DFT-r2SCAN run on LaHfCu10 (Pmmm) finished: reflectance (450 nm) = 48 %, reflectance (550 nm) = 54 %, reflectance (633 nm) = 59 %, reflectance (650 nm) = 61 %
DFT-r2SCAN run on NbNi2Ru (P4/mmm) finished: reflectance (450 nm) = 63 %, reflectance (550 nm) = 66 %, reflectance (633 nm) = 68 %, reflectance (650 nm) = 68 %
DFT-r2SCAN run on Sr2AuGa (P21/m) finished: reflectance (450 nm) = 37 %, reflectance (550 nm) = 47 %, reflectance (633 nm) = 58 %, reflectance (650 nm) = 60 %
DFT-r2SCAN run on BaPd3Ge (Imma) finished: reflectance (450 nm) = 53 %, reflectance (550 nm) = 50 %, reflectance (633 nm) = 49 %, reflectance (650 nm) = 50 %
DFT-r2SCAN run on Th2Ni4ZnSi3 (P-4m2) finished: reflectance (450 nm) = 48 %, reflectance (550 nm) = 49 %, reflectance (633 nm) = 51 %, reflectance (650 nm) = 50 %
DFT-r2SCAN run on Ba3Ag3Al8 (Immm) finished: reflectance (450 nm) = 59 %, reflectance (550 nm) = 54 %, reflectance (633 nm) = 55 %, reflectance (650 nm) = 54 %
DFT-r2SCAN run on Ba2Pd6PtSi (C2/m) finished: reflectance (450 nm) = 52 %, reflectance (550 nm) = 53 %, reflectance (633 nm) = 52 %, reflectance (650 nm) = 52 %
DFT-r2SCAN run on Ru2InP (Pmmn) finished: reflectance (450 nm) = 46 %, reflectance (550 nm) = 42 %, reflectance (633 nm) = 42 %, reflectance (650 nm) = 43 %
DFT-r2SCAN run on Y4Pt3Cu (Pmm2) finished: reflectance (450 nm) = 46 %, reflectance (550 nm) = 42 %, reflectance (633 nm) = 47 %, reflectance (650 nm) = 50 %
DFT-r2SCAN run on GdCoSi3 (I4mm) finished: reflectance (450 nm) = 53 %, reflectance (550 nm) = 54 %, reflectance (633 nm) = 56 %, reflectance (650 nm) = 57 %
DFT-r2SCAN run on PdCuZn (P21/m) finished: reflectance (450 nm) = 55 %, reflectance (550 nm) = 61 %, reflectance (633 nm) = 62 %, reflectance (650 nm) = 63 %
DFT-r2SCAN run on Ba2Ag5Zn3 (P-4m2) finished: reflectance (450 nm) = 65 %, reflectance (550 nm) = 73 %, reflectance (633 nm) = 69 %, reflectance (650 nm) = 69 %
DFT-r2SCAN run on Ho2CdGe2 (P4/mbm) finished: reflectance (450 nm) = 50 %, reflectance (550 nm) = 50 %, reflectance (633 nm) = 47 %, reflectance (650 nm) = 46 %
r2SCAN+rVV10 run on BaSrPtGa (R3m) finished: reflectance (450 nm) = 47 %, reflectance (550 nm) = 47 %, reflectance (633 nm) = 55 %, reflectance (650 nm) = 57 %
DFT-r2SCAN run on Ba2Mg4ZnIn3 (P-4m2) finished: reflectance (450 nm) = 52 %, reflectance (550 nm) = 48 %, reflectance (633 nm) = 48 %, reflectance (650 nm) = 48 %
DFT-r2SCAN run on Rh5CuZn2B2 (P4/mbm) finished: reflectance (450 nm) = 50 %, reflectance (550 nm) = 52 %, reflectance (633 nm) = 54 %, reflectance (650 nm) = 55 %
DFT-r2SCAN run on Sr2Rh (Fm-3m) finished: reflectance (450 nm) = 48 %, reflectance (550 nm) = 51 %, reflectance (633 nm) = 56 %, reflectance (650 nm) = 56 %
DFT-r2SCAN run on Lu3Mn3Ga2Si (P-62m) finished: reflectance (450 nm) = 45 %, reflectance (550 nm) = 52 %, reflectance (633 nm) = 55 %, reflectance (650 nm) = 55 %
DFT-r2SCAN run on HfTiCoRh (F-43m) finished: reflectance (450 nm) = 45 %, reflectance (550 nm) = 45 %, reflectance (633 nm) = 49 %, reflectance (650 nm) = 48 %
r2SCAN+rVV10 run on In5Bi2Te (Cm) finished: reflectance (450 nm) = 72 %, reflectance (550 nm) = 73 %, reflectance (633 nm) = 71 %, reflectance (650 nm) = 71 %
DFT-r2SCAN run on SrRuIrB2 (I-4m2) finished: reflectance (450 nm) = 30 %, reflectance (550 nm) = 35 %, reflectance (633 nm) = 33 %, reflectance (650 nm) = 33 %
DFT-r2SCAN run on Ti4CuInC2 (P-6m2) finished: reflectance (450 nm) = 46 %, reflectance (550 nm) = 46 %, reflectance (633 nm) = 44 %, reflectance (650 nm) = 44 %
r2SCAN+rVV10 run on SbAs2 (C2/m) finished: reflectance (450 nm) = 60 %, reflectance (550 nm) = 57 %, reflectance (633 nm) = 57 %, reflectance (650 nm) = 58 %
DFT-r2SCAN run on Ba2Mg4AlGe3 (P-4m2) finished: reflectance (450 nm) = 49 %, reflectance (550 nm) = 43 %, reflectance (633 nm) = 38 %, reflectance (650 nm) = 38 %
DFT-r2SCAN run on La4Al13 (C2/m) finished: reflectance (450 nm) = 64 %, reflectance (550 nm) = 64 %, reflectance (633 nm) = 64 %, reflectance (650 nm) = 64 %
r2SCAN+rVV10 run on Ba2AuSe (Cmcm) finished: reflectance (450 nm) = 24 %, reflectance (550 nm) = 17 %, reflectance (633 nm) = 14 %, reflectance (650 nm) = 14 %
r2SCAN+rVV10 run on Sc4BiSbTe2 (P2/m) finished: reflectance (450 nm) = 37 %, reflectance (550 nm) = 36 %, reflectance (633 nm) = 34 %, reflectance (650 nm) = 34 %
DFT-r2SCAN run on PtAg3 (P4/mmm) finished: reflectance (450 nm) = 56 %, reflectance (550 nm) = 65 %, reflectance (633 nm) = 67 %, reflectance (650 nm) = 68 %
DFT-r2SCAN run on CeAm2N3 (Immm) finished: reflectance (450 nm) = 34 %, reflectance (550 nm) = 26 %, reflectance (633 nm) = 24 %, reflectance (650 nm) = 23 %
DFT-r2SCAN run on Mg7Au (Fm-3m) finished: reflectance (450 nm) = 87 %, reflectance (550 nm) = 87 %, reflectance (633 nm) = 87 %, reflectance (650 nm) = 87 %
DFT-r2SCAN run on YTa2Ga4 (I4/mmm) finished: reflectance (450 nm) = 46 %, reflectance (550 nm) = 47 %, reflectance (633 nm) = 48 %, reflectance (650 nm) = 48 %
DFT-r2SCAN run on CaPt2Sb2 (P21/m) finished: reflectance (450 nm) = 40 %, reflectance (550 nm) = 45 %, reflectance (633 nm) = 55 %, reflectance (650 nm) = 57 %